DFT results

r2SCAN predicts that monoclinic Cd₃S₂Se in C2/c (remark: without LO-TO splitting) has a highest phonon wavenumber at q = 0 (without LO–TO splitting) of 261 1/cm.